We ran r2SCAN meta-GGA on Ir1 P1 Pt1 (space group P2_1/c, No. 14) and found that its R at λ = 450 nm is 58 %, its R at λ = 550 nm is 59 %, its R at λ = 633 nm is 58 % and its R at λ = 650 nm is 58 %.
We ran r2SCAN meta-GGA on Sc2B3C2 (space group Cmmm) and found that its R at λ = 450 nm is 32 %, its R at λ = 550 nm is 35 %, its R at λ = 633 nm is 39 % and its R at λ = 650 nm is 39 %.
We ran r2SCAN meta-GGA on Ni2IrZn8 (space group C2/m) and found that its R at λ = 450 nm is 49 %, its R at λ = 550 nm is 50 %, its R at λ = 633 nm is 55 % and its R at λ = 650 nm is 56 %.
We ran r2SCAN meta-GGA on Ag1 Pt3 Si4 Sr2 (space group P-4m2, No. 115) and found that its R at λ = 450 nm is 46 %, its R at λ = 550 nm is 59 %, its R at λ = 633 nm is 64 % and its R at λ = 650 nm is 64 %.
We ran r2SCAN meta-GGA on Ag2 Ca1 Ga1 (space group R-3m, No. 166) and found that its R at λ = 450 nm is 38 %, its R at λ = 550 nm is 68 %, its R at λ = 633 nm is 75 % and its R at λ = 650 nm is 77 %.
When Pd5 Rh1 Ti2 (space group Pbam, No. 55) is calculated with r2SCAN meta-GGA, the R at λ = 450 nm is 62 %, the R at λ = 550 nm is 67 %, the R at λ = 633 nm is 66 % and the R at λ = 650 nm is 66 %.
When Al3 Mn4 W1 (space group P4/mmm, No. 123) is calculated with r2SCAN meta-GGA, the R at λ = 450 nm is 50 %, the R at λ = 550 nm is 50 %, the R at λ = 633 nm is 55 % and the R at λ = 650 nm is 56 %.
When Ca2CuAl3 (space group P63/mmc) is calculated with r2SCAN meta-GGA, the R at λ = 450 nm is 61 %, the R at λ = 550 nm is 58 %, the R at λ = 633 nm is 54 % and the R at λ = 650 nm is 54 %.